Formula  Case  Method  Remark  Surface-normal component of the infrared intensity per cell [km/mol]
a-SiO2 with 4.1 surface OH sites per nm²  band of the Si-O stretch of OH bonded to Hf and Si (one mode per cell) at the reacting site before the step O-H* + O-HfBr3* → (O)2HfBr2* + HBr (earlier: HfBr4 binds at O-H and loses Br as HBr), supercell cross-section 1.5 nm²  r2SCAN+rVV10  not checked against measurements; one small patch, and a learned potential made the glass  14
otherwise H-terminated Si(110)  band of the Si-H stretch of SiH3 bonded to Si (one mode per cell) at the reacting site after the step Si2H6(g) → SiH3* + SiH3* (at two bonded surface atoms (bare Si and bare Ge)), supercell cross-section 1.3 nm²  r2SCAN+rVV10  not checked against measurements; the product may have lower forms  0.1